DFT results

Task: estimate the r2SCAN ΔSCF on r2SCAN+rVV10 geometries result for a surface Co atom (bonded to 9 Co, and to Cl and Ta of the adsorbate; 0.1 Å above the adsorbate-free surface's top heavy atom; one of 2 alike) beside intact adsorbed TaCl5 on adsorbate-free Co(0001) (coverage 1.19 per nm²) (remark: its lab check passed, but had no case like this; about the mean of a spin-split line).
Answer: Co 2p3/2 core-level shift with respect to the substrate line -0.09 eV, ΔBE_initial(Co 2p3/2) vs. substrate peak -0.15 eV and ΔBE_final(Co 2p3/2) vs. substrate peak 0.06 eV